| Formula | Symmetry | Theory | Alloy formation enthalpy from the I41/a parent compounds PbWO4 and PbMoO4 [meV atom⁻¹] |
|---|---|---|---|
| Pb2MoWO8 | I-4 | vdW-DF2 | 0.164 |